Calculated properties

LDA on r2SCAN+rVV10 geometries run on Si in place of Hf at the 180° domain wall on (110) in polar orthorhombic (Pca21) Hf0.5Zr0.5O2, with the tetragonal pattern reversed and the polar layers in register, cations ordered in planes that alternate along c, charge 0, defect at (0.5, 0.5, 0) of the non-polar parent's cell, one defect per 74 Å² of wall (remark: not checked against measurements) finished: binding energy of the defect to the domain wall, positive for attraction = 0.266 eV, energy difference between the two domains (absolute value) = 0.000 eV
r2SCAN+rVV10 run on Si_Al + C_N complex at the (10-10)-plane 180° domain wall in wurtzite AlN, m-plane IDB*, defect in the 0 charge state at (0.333, 0.667, 0) + (0.333, 0.667, -0.5), nonpolar parent setting, areal density 1/(93 Å²) (remark: not checked against measurements) finished: binding energy of the defect to the domain wall, positive for attraction = 0.128 eV, energy difference between the two domains (absolute value) = 0.757 eV
PBEsol on r2SCAN+rVV10 geometries run on B_Al at the 180° (10-10) domain wall in wurtzite AlN, zigzag IDB* under +2% biaxial strain normal to the polar axis, one defect in charge state 0 per 93 Å² of boundary (remark: not checked against measurements) finished: binding energy of the defect to the domain wall, positive for attraction = 0.076 eV, energy difference between the two domains (absolute value) = 0.000 eV
LDA on r2SCAN+rVV10 geometries run on Zr in place of Hf at the 180° domain wall on (110) in polar orthorhombic (Pca21) Hf0.5Zr0.5O2, with the tetragonal pattern reversed and the polar layers in register, cations ordered in planes that alternate along c, charge 0, defect at (0, 0, 0) of the non-polar parent's cell, one defect per 74 Å² of wall (remark: not checked against measurements) finished: binding energy of the defect to the domain wall, positive for attraction = 0.001 eV, energy difference between the two domains (absolute value) = 0.000 eV
r2SCAN on r2SCAN+rVV10 geometries run on Al substituting for Hf paired with an O vacancy at the 180° domain wall on (010) in polar orthorhombic (Pca2₁) Hf0.5Zr0.5O2, polar layers in register with no change of tetragonal pattern, alternating cation planes normal to c, complex with q = +1 at (0, 0, 0) and (0.25, -0.25, 0.25) referred to the non-polar parent cell, O site in 3-fold coordination, domain boundary area of 53 Å² per complex (remark: not checked against measurements; the defect partly reverses its neighbours; the wall slides freely from some places; uncorrected for its images' field, which can attract the wall) finished: binding energy of the defect to the domain wall, positive for attraction = 0.283 eV
r2SCAN on r2SCAN+rVV10 geometries run on proton bound to O at the head-to-tail 90° domain wall on (101) in tetragonal PbTiO3, q = +1, defect at (x, y, z) = (0.5, 0, 0.5) in the nonpolar parent cell, 1 defect/89 Å² of DW (remark: not checked against measurements; the periodic cell distorts the wall's potential step; uncorrected for its images' field, which can attract the wall) finished: binding energy of the defect to the domain wall, positive for attraction = 0.113 eV, energy difference between the two domains (absolute value) = 0.000 eV
LDA on r2SCAN+rVV10 geometries run on Y in place of Hf at the 180° domain wall on (110) in polar orthorhombic (Pca21) Hf0.5Zr0.5O2, with the tetragonal pattern reversed and the polar layers in register, cations ordered in planes that alternate along c, charge -1, defect at (0.5, 0.5, 0) of the non-polar parent's cell, one defect per 74 Å² of wall (remark: not checked against measurements; uncorrected for its images' field, which can attract the wall) finished: binding energy of the defect to the domain wall, positive for attraction = 0.106 eV, energy difference between the two domains (absolute value) = 0.000 eV
r2SCAN on r2SCAN+rVV10 geometries run on 180° domain wall on (010) in ferroelectric orthorhombic Pca2_1 ZrO2 with Ga substituted for Zr at the wall, sign-flipped tetragonal distortion, zero polar-layer shift, Pbca-like at the wall, q = -1, defect at x = 0, y = 0, z = 0 of the nonpolar parent cell, areal density 1/(54 Å²) on the wall (remark: not checked against measurements; uncorrected for its images' field, which can attract the wall) finished: binding energy of the defect to the domain wall, positive for attraction = 0.002 eV, energy difference between the two domains (absolute value) = 0.001 eV
PBEsol on r2SCAN+rVV10 geometries run on B in place of Ga paired with Sc in place of Ga at the 180° domain wall on (10-10) in wurtzite GaN, the zigzag inversion boundary IDB*, charge 0, defect at (0.333, 0.667, 0) and (-0.333, 0.333, -0.5) of the non-polar parent's cell, one defect per 99 Å² of wall (remark: not checked against measurements) finished: binding energy of the defect to the domain wall, positive for attraction = 0.200 eV, energy difference between the two domains (absolute value) = 0.071 eV
r2SCAN on r2SCAN+rVV10 geometries run on Hf_Al at the 180° (11-20) domain wall in wurtzite AlN, armchair-type inversion boundary, defect charge +1, wall area per defect 107 Å² (remark: not checked against measurements; uncorrected for its images' field, which can attract the wall) finished: binding energy of the defect to the domain wall, positive for attraction = 0.006 eV, energy difference between the two domains (absolute value) = 0.000 eV
r2SCAN+rVV10 run on Al in place of Zr paired with a vacancy of O at the 180° domain wall on (010) in polar orthorhombic (Pca21) ZrO2, with the tetragonal pattern kept and the polar layers in register, charge +1, defect at (0, 0, 0) and (-0.25, -0.25, 0.25) of the non-polar parent's cell, 3-fold O site, one defect per 54 Å² of wall (remark: not checked against measurements; the wall slides freely from some places; uncorrected for its images' field, which can attract the wall) finished: binding energy of the defect to the domain wall, positive for attraction = 1.015 eV
r2SCAN+rVV10 run on N in place of O at the 180° domain wall on (010) in polar orthorhombic (Pca21) HfO2, with the tetragonal pattern reversed and the polar layers in register, which is locally Pbca, at +1% biaxial strain across the polar axis, charge -1, defect at (0.25, 0.25, 0.25) of the non-polar parent's cell, 4-fold O site, one defect per 53 Å² of wall (remark: not checked against measurements; uncorrected for its images' field, which can attract the wall) finished: binding energy of the defect to the domain wall, positive for attraction = 0.016 eV, energy difference between the two domains (absolute value) = 0.000 eV